First-principles data

In2GaN2As (space group Imm2) by DFT-PBEsol => lattice parameter a 3.527 Å, b lattice parameter 3.741 Å, lattice constant c 15.93 Å, theoretical density 6.357 g/cm³, avg. NN distance r_NN 2.164 Å, shortest nearest-neighbor distance 2.032 Å
CuAu-ordered GaAlAs2 (space group P-4m2) by DFT (LDA) => lattice parameter a 3.987 Å, lattice constant c 5.627 Å